Calculated properties

compound	symmetry	theory	result
Sc2FeGeSi	C2/m	r2SCAN meta-GGA	iron electric field gradient (Vzz) 3.62 ×10²¹ V/m²; electric field gradient asymmetry η at the iron nucleus 0.66; germanium electric field gradient (Vzz) 8.63 ×10²¹ V/m²; electric field gradient asymmetry η at the germanium nucleus 0.83; magnitude of the Ge quadrupole coupling constant 40.9 MHz; position of the highest-frequency peak in the germanium NQR spectrum 6.42 MHz
InAu2Tb	Fm-3m	r2SCAN meta-GGA	compression modulus 103 GPa
Dy2GeI2	P-3m1	r2SCAN+rVV10	m*_DOS (electrons) 1.1 m_0; effective density of states in the conduction band at room temperature 2.9e+19 cm^-3; energy separation to the next conduction band 2.56 eV; hole effective mass mh* 0.90 m_0; hole density-of-states effective mass 1.8 m_0; VB effective density of states at room temperature 6.3e+19 cm^-3
BiZrHf	I4mm	r2SCAN meta-GGA	bismuth 6p occupation number per atom 3.5; normalized first moment of the occupied Bi 6p projected density of states about EF -3.76 eV
Sn4Pt4Ba3	Immm	r2SCAN meta-GGA	tin 5p occupation number per atom 3.1; normalized first moment of the occupied Sn 5p projected density of states about EF -2.72 eV
IrMnKAs2	I-4m2	HSE06 hybrid DFT	calculated bandgap energy 0.00 eV
TlAl(BO3)2	R-3	r2SCAN meta-GGA	mean Tl Bader volume 14.8 Å^3; mean Al Bader volume 3.2 Å^3; mean B Bader volume 1.5 Å^3; mean O Bader volume 12.5 Å^3
RhTiSi	P2_1/m	r2SCAN meta-GGA	real dielectric function ε1(633 nm) 2.5; imaginary relative permittivity (2nk) at 633 nm 27
Ru2Sc3	I4/mmm	r2SCAN meta-GGA	average net Bader charge per Sc atom 1.37 e; average net Bader charge per Ru atom -2.06 e
ZnPd4MgSc2	R-3m	r2SCAN meta-GGA	scandium electric field gradient (Vzz) 0.18 ×10²¹ V/m²; electric field gradient asymmetry η at the scandium nucleus 0.00; magnitude of the Sc quadrupole coupling constant 0.971 MHz; position of the highest-frequency peak in the scandium NQR spectrum 0.208 MHz; magnesium electric field gradient (Vzz) 0.04 ×10²¹ V/m²; zinc electric field gradient (Vzz) -0.38 ×10²¹ V/m²
CsH2BrF8	C2/m	HSE06 hybrid DFT	calculated minimum vertical gap between the valence and conduction bands 5.04 eV; calculated band gap with SOC 4.87 eV
ZrNi15Si4	P4/mmm	r2SCAN meta-GGA	Im ε_inter at ħω = 0.5 eV 32; Im ε_inter at ħω = 0.75 eV 55; Im ε_inter at ħω = 1 eV 50; Im ε_inter at ħω = 1.25 eV 56; Im ε_inter at ħω = 1.5 eV 54; Im ε_inter at ħω = 2 eV 30
HfAg2BaSe4	I222	r2SCAN + spin-orbit coupling	spin splitting ΔEVB 0.00 meV; valence-band spin-splitting strength αv 0.08 eV Å; magnitude of the conduction-band spin splitting 30 meV
Mn2La2RaO7	I4/mmm	r2SCAN+U	oxygen 2p occupation number per atom 5.0; normalized first moment of the occupied O 2p projected density of states about EF -3.66 eV
BiGa2Ca	P4/mmm	r2SCAN meta-GGA	stiffness coefficient c11 65.1 GPa; stiffness coefficient c12 40.4 GPa; stiffness coefficient c13 29.9 GPa; stiffness coefficient c33 57.6 GPa; stiffness coefficient c44 22.8 GPa; stiffness coefficient c66 6.3 GPa
IrSbS4	C2/m	r2SCAN + spin-orbit coupling	spin splitting ΔEVB 0.00 meV; valence-band spin-splitting strength αv 0.00 eV Å; magnitude of the conduction-band spin splitting 0.00 meV; conduction-band spin-splitting constant α 0.00 eV Å
GaRbH2AsO4F3	C2/c	r2SCAN meta-GGA	CBM effective mass 0.56 m_0
Ga2Co4Mn2C	I4/mmm	r2SCAN meta-GGA	plasma energy ħω_p 3.35 eV; square root of the mean-square Fermi velocity 5.03 ×10⁵ m/s; ρ·λ 23.6 ×10⁻¹⁶ Ω m²; plasma frequency along the direction where it is lowest 3.19 eV; Drude plasma energy (maximum over directions) 3.43 eV; figure of merit ρλ along the optimal transport axis 23.4 ×10⁻¹⁶ Ω m²
iodine(III) fluoride	Pnma	r2SCAN+rVV10	B/G 2.13; P-wave velocity VP 2.90 km/s; shear wave velocity 1.56 km/s; vm 1.74 km/s; ΘD 204 K; minimum phonon thermal conductivity 0.52 W/m-K
Sc3CuZn3	Imm2	r2SCAN meta-GGA	average net Bader charge per Sc atom 1.44 e; average net Bader charge per Cu atom -0.99 e; average net Bader charge per Zn atom -1.11 e
CoK6S4	P6_3mc	r2SCAN+rVV10	E_form -1.18 eV atom⁻¹
tetragonal strontium zirconium trioxide	-	r2SCAN meta-GGA	average net Bader charge per Sr atom 1.62 e; average net Bader charge per Zr atom 2.65 e; average net Bader charge per O atom -1.42 e
Na5SbS4Br2	Amm2	r2SCAN+rVV10	energy offset between the first and second valence bands 0.14 eV
In2La2Ca	P4/mbm	r2SCAN meta-GGA	stiffness coefficient c11 71.2 GPa; stiffness coefficient c12 24.6 GPa; stiffness coefficient c13 38.5 GPa; stiffness coefficient c33 49.6 GPa; stiffness coefficient c44 31.9 GPa; stiffness coefficient c66 34.8 GPa